Computed values

Ru(0001) with adsorbed GeCl4 and no other surface species or termination layer (coverage 0.99 per nm², reacted: split into GeCl (on Ru) and 3 × Cl (on Ru), 3 Ge-Cl bonds opened) was studied in r2SCAN+rVV10, where its shortest adsorbate–surface Cl–Ru distance equals 2.44 Å and its shortest adsorbate–surface Ge–Ru distance equals 2.43 Å.